When the gas-phase dissociative ionization e⁻ + GeH(OMe)3 → Ge(OMe)3 + H⁺ + 2 e⁻ is calculated with ωB97M-V//ωB97X-D3(BJ) (remark: not checked against measurements), the reaction threshold energy from thermochemistry at 0 K is 16.91 eV.

When the gas-phase dissociative electron attachment e⁻ + PhCHO → C7H5O (SMILES O=[C]c1ccccc1) + H⁻ (parent molecule: benzaldehyde) is calculated with B2GP-PLYP-D3(BJ)//ωB97X-D3(BJ) (remark: not checked against measurements), the reaction threshold energy from thermochemistry at 0 K is 3.25 eV.

When the gas-phase dissociative electron attachment e⁻ + SiHClBrI → SiHBrI + Cl⁻ is calculated with CCSD(T)//ωB97X-D3(BJ) (remark: not checked against measurements), the reaction threshold energy from thermochemistry at 0 K is 1.00 eV.

We ran B2GP-PLYP-D3(BJ)//ωB97X-D3(BJ) on the dissociative attachment process e + HfF4(C2H4) → F + HfF3(C2H4)⁻ in the gas phase (remark: not checked against measurements) and found that its reaction threshold energy from thermochemistry at 0 K is 4.28 eV.

When the gas-phase dissociative electron attachment e⁻ + AlCl(OSiMe3) → Al(OSiMe3) + Cl⁻ is calculated with r2SCAN-D4//ωB97X-D3(BJ) (remark: not checked against measurements), the reaction threshold energy from thermochemistry at 0 K is -0.27 eV.

We ran B2GP-PLYP-D3(BJ)//ωB97X-D3(BJ) on the dissociative attachment process e + GeCl(OH)3 → Cl + Ge(OH)3⁻ in the gas phase (remark: not checked against measurements) and found that its reaction threshold energy from thermochemistry at 0 K is 1.63 eV.

We ran B2GP-PLYP-D3(BJ)//ωB97X-D3(BJ) on the reaction MoI3(g) + e⁻ → MoI2(g) + I⁻(g) (remark: not checked against measurements) and found that its reaction threshold energy from thermochemistry at 0 K is -0.12 eV.

When the gas-phase ion-pair dissociation e⁻ + HCOCl → CHCl⁺ + O⁻ + e⁻ is calculated with r2SCAN-D4//ωB97X-D3(BJ) (remark: not checked against measurements), the reaction threshold energy from thermochemistry at 0 K is 15.38 eV.

When the gas-phase dissociative electron attachment e⁻ + GaMe(SH) → GaMe + SH⁻ is calculated with PBE0-D3(BJ)//ωB97X-D3(BJ) (remark: not checked against measurements), the reaction threshold energy from thermochemistry at 0 K is -0.05 eV.

When electron attachment to an isolated SnF2(NH2)2 molecule with dissociation into neutral SnF2(NH2) and the NH2⁻ anion is calculated with B2GP-PLYP-D3(BJ)//ωB97X-D3(BJ) (remark: not checked against measurements), the reaction threshold energy from thermochemistry at 0 K is 2.40 eV.

When dissociative electron capture by gaseous Mo(CO)2(NH3) to form the Mo(CO)2⁻ anion and neutral NH3 is calculated with B2GP-PLYP-D3(BJ)//ωB97X-D3(BJ) (remark: not checked against measurements; a ground state's spin is unsure), the reaction threshold energy from thermochemistry at 0 K is 0.11 eV.

We ran r2SCAN-D4//ωB97X-D3(BJ) on the gas-phase dissociative electron attachment e⁻ + W(O)Me → WO⁻ + CH3 (remark: not checked against measurements) and found that its reaction threshold energy from thermochemistry at 0 K is 1.83 eV.

When the gas-phase ion-pair dissociation e⁻ + SiBr4 → SiBr3⁺ + Br⁻ + e⁻ is calculated with ωB97M-V//ωB97X-D3(BJ) (remark: not checked against measurements), the reaction threshold energy from thermochemistry at 0 K is 8.06 eV.

We ran PBE0-D3(BJ)//ωB97X-D3(BJ) on the gas-phase DI process e⁻ + In(O2CH)2 → 2e⁻ + In(O2CH)⁺ + O2CH (remark: not checked against measurements) and found that its reaction threshold energy from thermochemistry at 0 K is 11.07 eV.

When the gas-phase dissociative ionization e⁻ + AlCl(NMe3) → AlCl + NMe3⁺ + 2 e⁻ is calculated with B2GP-PLYP-D3(BJ)//ωB97X-D3(BJ) (remark: not checked against measurements), the reaction threshold energy from thermochemistry at 0 K is 8.34 eV.

When the gas-phase dissociative electron attachment e⁻ + SiH3(Me-amd) → SiH2(Me-amd)⁻ + H (Me-amd: N,N'-dimethylacetamidinato) is calculated with PBE0-D3(BJ)//ωB97X-D3(BJ) (remark: not checked against measurements), the reaction threshold energy from thermochemistry at 0 K is 2.23 eV.

We ran ωB97M-V//ωB97X-D3(BJ) on the gas-phase dissociative ionization e⁻ + MoO(NMe2) → MoO + NMe2⁺ + 2 e⁻ (remark: not checked against measurements; a ground state's spin is unsure; the ion is taken intact, though it has a lower isomer) and found that its reaction threshold energy from thermochemistry at 0 K is 12.38 eV.

We ran PBE0-D3(BJ)//ωB97X-D3(BJ) on the gas-phase dissociative electron attachment e⁻ + InCl3(OH2) → InCl2(OH2) + Cl⁻ (remark: not checked against measurements) and found that its reaction threshold energy from thermochemistry at 0 K is 0.25 eV.

We ran ωB97M-V//ωB97X-D3(BJ) on the gas-phase dissociative electron attachment e⁻ + ZnEt(NEtMe) → Zn(NEtMe) + C2H5⁻ (remark: not checked against measurements) and found that its reaction threshold energy from thermochemistry at 0 K is 3.26 eV.

We ran B2GP-PLYP-D3(BJ)//ωB97X-D3(BJ) on the gas-phase ion-pair formation e⁻ + RuCpCl(CO) → RuCpCl⁻ + CO⁺ + e⁻ (remark: not checked against measurements; a ground state's spin is unsure) and found that its reaction threshold energy from thermochemistry at 0 K is 14.93 eV.

When the process TaH3(g) + e⁻ → TaH2(g) + H⁺(g) + 2e⁻ is calculated with B2GP-PLYP-D3(BJ)//ωB97X-D3(BJ) (remark: not checked against measurements; a ground state's spin is unsure), the reaction threshold energy from thermochemistry at 0 K is 16.73 eV.

We ran ωB97M-V//ωB97X-D3(BJ) on the process GeH3F(g) + e⁻ → GeH2F(g) + H⁺(g) + 2e⁻ (remark: not checked against measurements) and found that its reaction threshold energy from thermochemistry at 0 K is 16.99 eV.

When the gas-phase electron-impact dissociative ionization CH3CO + e⁻ → CH3⁺ + CO + 2e⁻ (parent molecule: acetyl radical) is calculated with r2SCAN-D4//ωB97X-D3(BJ) (remark: not checked against measurements), the reaction threshold energy from thermochemistry at 0 K is 10.81 eV.

When the gas-phase dissociative ionization e⁻ + ZnHMe → ZnMe⁺ + H + 2 e⁻ is calculated with r2SCAN-D4//ωB97X-D3(BJ) (remark: not checked against measurements), the reaction threshold energy from thermochemistry at 0 K is 10.75 eV.